DFT (r2SCAN) gives Cd₂AuLa in Cmcm, orthorhombic a Cd 4d PDOS per atom integrated over occupied states of 9.9 and a centre of gravity of the occupied Cd 4d states with respect to the Fermi energy of -9.19 eV.
r2SCAN shifted to the HSE06 gap gives Al₃GdEuO₇ in P2₁, monoclinic a long-wavelength refractive index of 1.81, an electronic part of the relative permittivity (ε_el) of 3.29, a refractive index n (λ = 589 nm) of 2.06, a zero-frequency electronic birefringence Δn(0) of 0.060, a Δn(589 nm) of 0.249 and an energy at which direct absorption first reaches 1 per micrometre of 2.18 eV.
DFT (r2SCAN) gives AgCu₇Pd₄ in P1̄, triclinic a mean atoms-in-molecules (AIM) basin volume for Pd of 15.6 Å^3, a mean atoms-in-molecules (AIM) basin volume for Cu of 11.5 Å^3 and a mean atoms-in-molecules (AIM) basin volume for Ag of 14.9 Å^3.
DFT (r2SCAN) predicts that AgRuLa₂ in Amm2, orthorhombic has an interband part of Im ε(ω) at a photon energy of 3 eV of 12 and an interband part of Im ε(ω) at a photon energy of 5 eV of 5.2.
DFT (r2SCAN) gives NbTaAs₂ in Imm2, orthorhombic a formation energy from the elements of -0.72 eV per atom.
DFT (r2SCAN) predicts that BaRhPtIn2 in P4/nmm has a real part of the dielectric constant at a wavelength of 633 nm of -11 and an imaginary part of the dielectric function at 633 nm of 18.
hybrid DFT (HSE06) predicts that NiCu₆Y₂Ba₄O₁₅ in Cm, monoclinic has a computed band gap of 0.00 eV.
DFT (r2SCAN) gives Ag₂AcPbF₈ in P1̄, triclinic an Ag 4d PDOS at E_F (states/eV/Ag atom) of 2.78, a Pb 6s PDOS at E_F (states/eV/Pb atom) of 0.058, a Pb 6p PDOS at E_F (states/eV/Pb atom) of 0.031, an Ac 6d PDOS at E_F (states/eV/Ac atom) of 0.044, an Ac 5f PDOS at E_F (states/eV/Ac atom) of 0.018 and a F 2p PDOS at E_F (states/eV/F atom) of 0.32.
DFT (r2SCAN) gives PdGdSi in Pmmn, orthorhombic a nearest-neighbour bond length d(Pd–Si) of 2.52 Å, a nearest-neighbour bond length d(Gd–Pd) of 2.90 Å and a nearest-neighbour bond length d(Gd–Si) of 2.98 Å.
DFT (r2SCAN) gives Sn₅In₁₄S₂₆ in Cm, monoclinic an In 5s PDOS per atom integrated over occupied states of 0.9, a mean energy of the filled indium 5s states measured from the valence band edge of -6.41 eV, an In 5p PDOS per atom integrated over occupied states of 1.5, a Sn 5s PDOS per atom integrated over occupied states of 1.9, a mean energy of the filled tin 5s states measured from the valence band edge of -5.34 eV and a Sn 5p PDOS per atom integrated over occupied states of 1.6.
r2SCAN+rVV10 predicts that CsH₂Te in Cmcm, orthorhombic has an absolute value of the nuclear quadrupole coupling constant of hydrogen of 0.219 MHz, a H NQR frequency ν_NQR (highest line) of 0.167 MHz, a principal component of the electric field gradient at the tellurium site of 65.6 ×10²¹ V/m² and a η_Q(Te) of 0.32.
r2SCAN+rVV10 predicts that ZnCsBr₃ in C2/m, monoclinic has a modulus of rigidity of 6.5 GPa, a Young's modulus of 16.9 GPa, a Poisson's ratio of 0.29, a ρ of 4.24 g/cc, a bulk modulus of 12.9 GPa and an elastic anisotropy (universal index) of 0.57.
DFT (r2SCAN) predicts that Mn3Co in P4/mmm has a density of states at the Fermi energy of 0.67 per eV per atom.
DFT (r2SCAN) gives HfZr2Mn8Al in P3m1 a mean atoms-in-molecules (AIM) basin volume for Hf of 15.6 Å^3, a mean atoms-in-molecules (AIM) basin volume for Zr of 15.5 Å^3, a mean atoms-in-molecules (AIM) basin volume for Mn of 15.7 Å^3 and a mean atoms-in-molecules (AIM) basin volume for Al of 15.2 Å^3.
DFT (r2SCAN) gives Mn₈VHf₃ in P3m1, trigonal (remark: metallic, and in good metals electrons carry most of the heat) a B/G of 0.96, a longitudinal speed of sound of 4.78 km/s, a transverse elastic wave velocity v_t of 3.16 km/s, an average sound speed v_avg of 3.46 km/s, a T_Debye of 413 K and an amorphous limit of the lattice thermal conductivity of 1.0 W m-1 K-1.
r2SCAN+U+rVV10 predicts that FeYF₆ in C2/m, monoclinic has a principal component of the electric field gradient at the yttrium site of 12.5 ×10²¹ V/m², a η_Q(Y) of 0.45, a principal component of the electric field gradient at the iron site of 3.62 ×10²¹ V/m² and a η_Q(Fe) of 0.15.